At the PET-MAD, by classical dynamics at 300 K level, τ-boride Hf3Ni20B6 (temperature: 1600) shows a linear expansion coefficient α at 300 K from uMLIP molecular dynamics of 12.5 ×10⁻⁶ K⁻¹.
At the PET-OMat, by classical dynamics at 300 K level, monoclinic Ba2CuPdO4 (barium copper palladium oxide) (P2_1/m, No. 11) (temperature: 1600) shows a linear expansion coefficient α at 300 K from uMLIP molecular dynamics of 16.6 ×10⁻⁶ K⁻¹.
At the PET-MAD, by classical dynamics at 300 K level, orthorhombic lithium gallium oxide (LiGaO2) (Pna2_1, No. 33) (temperature: 1600) shows a linear expansion coefficient α at 300 K from uMLIP molecular dynamics of 13.9 ×10⁻⁶ K⁻¹.
At the PET-OMat, by classical dynamics at 300 K level, trigonal BaOs2O6 (barium osmium oxide) (P-31m, No. 162) (temperature: 1600) shows a linear expansion coefficient α at 300 K from uMLIP molecular dynamics of 5.5 ×10⁻⁶ K⁻¹.